Computed values

According to rev-vdW-DF2, the reaction Rh(EtCp)* + H* → Rh* + EtCpH* on Rh(111) (EtCpH: 1-ethylcyclopentadiene) (remark: the saddle is only one stage's, and another may be higher; DFT didn't follow the whole path) has a Rh–C distance in the transition state, breaking bond of 2.04 Å, a length of the forming C-H bond in the transition state of 1.60 Å, a magnitude of the TS imaginary frequency with the slab atoms held fixed of 873 cm⁻¹, a net atomic Bader charges summed over the adsorbate in the transition state of -0.01 e and a zero-point energy correction to the forward activation energy of -0.10 eV.